First-principles data

Crystal  Space group  Method  Result
La6Ru2Ga  C2/m  r2SCAN meta-GGA  imaginary part of the dielectric constant due to interband transitions at 3 eV 14; imaginary part of the dielectric constant due to interband transitions at 5 eV 6.9
Sc2NiRh3  R-3m  r2SCAN meta-GGA  nearest-neighbour Ni–Rh distance 2.48 Å; nearest-neighbour Sc–Rh distance 2.87 Å
SrYAu2Ga2  P-3m1, no. 164  r2SCAN meta-GGA  Sr 4d partial density of states at the Fermi level per eV per Sr atom 0.41; Y 4d partial density of states at the Fermi level per eV per Y atom 0.72; Au 5d partial density of states at the Fermi level per eV per Au atom 0.11; Ga 4s partial density of states at the Fermi level per eV per Ga atom 0.015; Ga 4p partial density of states at the Fermi level per eV per Ga atom 0.62
KNa2Ag3Cl6  C2/m, no. 12  HSE06 hybrid DFT  calculated energy band gap 3.94 eV